CaAu₂GaGe (P4/nmm, No. 129) | r2SCAN | intraband plasma frequency: 5.61 eV | square root of the mean-square Fermi velocity: 8.02 ×10⁵ m/s | ρλ: 13.1 ×10⁻¹⁶ Ω m² | lowest plasma frequency ωp: 5.51 eV | largest principal value of ωp: 5.67 eV | ρλ product along the best axis: 12.2 ×10⁻¹⁶ Ω m²
PuZrF₇ (P2₁, No. 4) | r²SCAN+U | 2p-projected electron count per F site in the occupied bands: 5.5 | barycentre of the filled part of the F 2p band referenced to the valence band edge Ev: -5.53 eV
MgMn₂V₄O₁₂ (C2, No. 5) | r²SCAN+U | stiffness coefficient c44: 29.2 GPa | stiffness coefficient c55: 32.6 GPa | stiffness coefficient c66: 43.7 GPa | stiffness coefficient c15: 12.8 GPa | stiffness coefficient c25: -1.7 GPa | stiffness coefficient c35: -4.9 GPa
Au₆Ga₂Sb (C2/m, No. 12) | r2SCAN | ⟨q_Bader⟩(Au): -0.34 e | ⟨q_Bader⟩(Ga): 0.75 e | ⟨q_Bader⟩(Sb): 0.53 e
Na₂Cr₃Cl₈ (C2/m, No. 12) | r²SCAN+U+rVV10 | energy above the convex hull: 19 meV atom⁻¹ | calculated density: 2.65 g/cc
AgZn2AlTe4 (I-42m) | r²SCAN+rVV10 shifted to the HSE06 gap | refractive index at 589 nm (E ⊥ c): 3.07 | index of refraction along c at a wavelength of 589 nm: 3.12
Pd₃Al₇ (Im-3m, No. 229) | r2SCAN | ⟨q_Bader⟩(Pd): -3.32 e | ⟨q_Bader⟩(Al): 1.42 e
Zr₅Fe₄Pd (P4/mmm, No. 123) | r2SCAN | V/N: 17 Å^3/atom
C₁₁H₁₅Cl₂NO₂ (P2₁, No. 4) | r²SCAN+rVV10 | H–O nearest-neighbor distance: 1.00 angstrom | H–N nearest-neighbor distance: 1.02 angstrom | C–H nearest-neighbor distance: 1.08 angstrom | C–O nearest-neighbor distance: 1.22 angstrom | NN C–C separation: 1.39 angstrom | C–Cl nearest-neighbor distance: 1.74 angstrom
zinc(II) sulfate (F-43m, No. 216) | r2SCAN | 3d-projected electron count per Zn site in the occupied bands: 9.9 | barycentre of the filled part of the Zn 3d band referenced to the valence band edge Ev: -3.75 eV | 3p-projected electron count per S site in the occupied bands: 1.2 | barycentre of the filled part of the S 3p band referenced to the valence band edge Ev: -6.05 eV | 2p-projected electron count per O site in the occupied bands: 5.1 | barycentre of the filled part of the O 2p band referenced to the valence band edge Ev: -2.75 eV
Na₂SrSnS₄ (R3c, No. 161) | r2SCAN | ab-plane hole mass: 5.2 m_e | mh* (∥ c): 3.8 m_e
Ba₃PuTe₄ (Cmmm, No. 65) | r²SCAN+rVV10 | V/N: 40 Å^3/atom
La₂Fe₂Co₁₅ (R-3m, No. 166) | r2SCAN | intraband plasma frequency: 3.08 eV | square root of the mean-square Fermi velocity: 2.56 ×10⁵ m/s | ρλ: 18.8 ×10⁻¹⁶ Ω m² | lowest plasma frequency ωp: 3.02 eV | largest principal value of ωp: 3.20 eV | ρλ product along the best axis: 17.3 ×10⁻¹⁶ Ω m²
HfN (P63/mmc) | r2SCAN | ρλ product along the least favorable axis: 56.6 ×10⁻¹⁶ Ω m²
Ta₃Nb₆Pt (P2₁/m, No. 11) | r2SCAN | 5d-projected electron count per Ta site in the occupied bands: 3.9 | centre of gravity of the occupied Ta 5d states with respect to the Fermi energy: -1.73 eV | 4d-projected electron count per Nb site in the occupied bands: 4.3 | centre of gravity of the occupied Nb 4d states with respect to the Fermi energy: -1.85 eV | 5d-projected electron count per Pt site in the occupied bands: 8.7 | centre of gravity of the occupied Pt 5d states with respect to the Fermi energy: -4.24 eV
NaIn₂UI₆ (R3, No. 146) | r²SCAN+U shifted to the HSE06 gap | refractive index at 589 nm (E ⊥ c): 2.22 | index of refraction along c at a wavelength of 589 nm: 2.18
ZnSiO3 (Pbca) | r2SCAN | 3d-projected electron count per Zn site in the occupied bands: 9.9 | barycentre of the filled part of the Zn 3d band referenced to the valence band edge Ev: -3.91 eV | 3p-projected electron count per Si site in the occupied bands: 0.9 | barycentre of the filled part of the Si 3p band referenced to the valence band edge Ev: -4.61 eV | 2p-projected electron count per O site in the occupied bands: 5.2 | barycentre of the filled part of the O 2p band referenced to the valence band edge Ev: -2.88 eV
PrFe₂Ge₂ (I4/mmm, No. 139) | r2SCAN | C_abs/V of a small sphere in water (400–700 nm): 17 μm²/μm³ | C_abs/V of a small sphere in water (700–1350 nm): 6.1 μm²/μm³
TiSnO₃ (I4/m, No. 87) | r²SCAN+rVV10 | enthalpy of formation: -2.6 eV/atom
Mn2Ni9Ir (P4/mmm) | r2SCAN | 3d-projected electron count per Mn site in the occupied bands: 5.7 | centre of gravity of the occupied Mn 3d states with respect to the Fermi energy: -2.66 eV | 3d-projected electron count per Ni site in the occupied bands: 8.8 | centre of gravity of the occupied Ni 3d states with respect to the Fermi energy: -2.32 eV | 5d-projected electron count per Ir site in the occupied bands: 8.1 | centre of gravity of the occupied Ir 5d states with respect to the Fermi energy: -3.71 eV
Ba₂NiAuN (P4/mmm, No. 123) | HSE06 | calculated energy gap: 0.0 eV
Cs₃Ag₂PuCl₉ (P-3m1, No. 164) | r²SCAN+U | centre of gravity of the occupied Pu 5f states with respect to the Fermi energy: -1.99 eV | 3p-projected electron count per Cl site in the occupied bands: 5.5 | centre of gravity of the occupied Cl 3p states with respect to the Fermi energy: -2.79 eV
Y2NiPt (Amm2) | r2SCAN | optical dielectric constant (real part, 633 nm): -3.1 | ε″(633 nm): 19
barium bismuth oxide (R3, No. 146) | r²SCAN + SOC | valence-band spin splitting: 1 meV | spin-splitting energy ΔE (CB): 6 meV | conduction-band spin-splitting coefficient α: 0.07 eV Å